Calculated properties

magnesium nickel hydride (Mg2NiH4) in I-42m was studied in r2SCAN, where its net moment equals 0.00 μB per atom.
Li15Sb2As3 in P63/mmc was studied in r²SCANh, where its net moment equals 0.00 μB per atom.
rubidium mercury chloride (RbHgCl3) in R-3c was studied in r2SCAN, where its net moment equals 0.00 μB per atom.
Within r2SCAN, calcium cobalt iron oxide (Ca2Co3Fe2O10) in C2 is found to have a net moment of 0.18 μB per atom.
barium gold fluoride (BaAuF) in P21/m was studied in PBE, where its net moment equals 0.00 μB per atom.
Within r2SCAN, ScZrNi2Sn2 intermetallic in R3m is found to have a net moment of 0.00 μB per atom.
CuSiO3 in C2/c was studied in rev-vdW-DF2, where its net moment equals 0.00 μB per atom.
sodium magnesium iron fluoride (NaMgFeF6) in R3 was studied in r²SCAN+U, where its net moment equals 0.00 μB per atom.
Within LDA, Pb3PF11 in P1 is found to have a net moment of 0.00 μB per atom.
Within r2SCAN, YUPb6 intermetallic in P4/mmm is found to have a net moment of 0.00 μB per atom.
Within r²SCAN+U, potassium cobalt manganese fluoride (KCoMnF6) in I-4m2 is found to have a net moment of 0.00 μB per atom.
Within r²SCAN+D3, CuSc2S3Cl in R-3m is found to have a net moment of 0.00 μB per atom.
Within PBE, Pd3Ga intermetallic in Pnma is found to have a net moment of 0.00 μB per atom.
Within r²SCAN+U+rVV10, Ni3O4 in Imma is found to have a net moment of 0.00 μB per atom.
Within r²SCAN+rVV10, La2BrCl2 in C2/m is found to have a net moment of 0.00 μB per atom.
Within PBE, chromium titanium nitride (Cr2TiN3) in Immm is found to have a net moment of 0.00 μB per atom.